Task: estimate the HSE06 + one-dimensional multiphonon theory result for Ta at an interstitial site in monoclinic HfO2 [No. 14] (net spin 0 μB at charge +1 and 1 μB at charge 0) (remark: the carrier changes its orbital on the way; from an extrapolated curve; near or past the s-wave limit, so it only shows fast capture; such values missed their lab check badly, and real capture can be far faster).
Answer: direct nonradiative multiphonon electron capture cross section at room temperature, initial charge state +1 2e-13 cm², direct nonradiative multiphonon electron capture cross section at T = 150 K, initial charge state +1 4.1e-13 cm², direct nonradiative multiphonon electron capture cross section at T = 450 K, initial charge state +1 1.3e-13 cm², electron capture coefficient C_n at room temperature by direct multiphonon capture, initial charge state +1 1.9e-06 cm³/s and activation energy of the electron capture cross-section near 300 K, charge state +1 -0.03 eV

Task: estimate the HSE06 + one-dimensional multiphonon theory result for a C interstitial in 4H-SiC (net spin 0 μB at charge +2 and 1 μB at charge +1) (remark: from an extrapolated curve; other routes probably dominate; such values missed their lab check badly, and real capture can be far faster).
Answer: direct nonradiative multiphonon electron capture cross section at room temperature, initial charge state +2 1.3e-22 cm², direct nonradiative multiphonon electron capture cross section at T = 150 K, initial charge state +2 9.5e-23 cm², direct nonradiative multiphonon electron capture cross section at T = 450 K, initial charge state +2 4e-22 cm², electron capture coefficient C_n at room temperature by direct multiphonon capture, initial charge state +2 2.5e-15 cm³/s and activation energy of the electron capture cross-section near 300 K, charge state +2 0.05 eV

Task: estimate the HSE06 + one-dimensional multiphonon theory result for an Ir substitutional on Ga in GaN (net spin 0 μB at charge +2 and 1 μB at charge +1) (remark: from an extrapolated curve; other routes probably dominate; such values missed their lab check badly, and real capture can be far faster).
Answer: direct nonradiative multiphonon electron capture cross section at room temperature, initial charge state +2 3.8e-20 cm², direct nonradiative multiphonon electron capture cross section at T = 150 K, initial charge state +2 1.4e-20 cm², direct nonradiative multiphonon electron capture cross section at T = 450 K, initial charge state +2 1.5e-19 cm², electron capture coefficient C_n at room temperature by direct multiphonon capture, initial charge state +2 9.8e-13 cm³/s and activation energy of the electron capture cross-section near 300 K, charge state +2 0.07 eV

Q: What does DD-r2SCAN + one-dimensional multiphonon theory with HSE06 coupling give for a P substitutional on N in beta-Si3N4 (on the N site with 3 Si neighbours at a mean 1.73 Å, net spin 1 μB at charge +1 and 0 μB at charge 0, in a metastable form at charge 0) (remark: one charge is never the lowest (negative U); such values missed their lab check badly, and real capture can be far faster)?
A: The σ_p (direct multiphonon, 300 K, q = 0) is 2.7e-21 cm².

Task: estimate the DD-r2SCAN + one-dimensional multiphonon theory with HSE06 coupling result for a N substitutional on O in InGaZnO4 [No. 10] (with its cations ordered, on the O site with 2 Ga + 2 Zn neighbours at a mean 1.99 Å, net spin 2 μB at charge +1 and 1 μB at charge 0, in a metastable form at charge 0) (remark: one charge is never the lowest (negative U); such values missed their lab check badly, and real capture can be far faster).
Answer: σ_p (direct multiphonon, 300 K, q = 0) 3e-16 cm²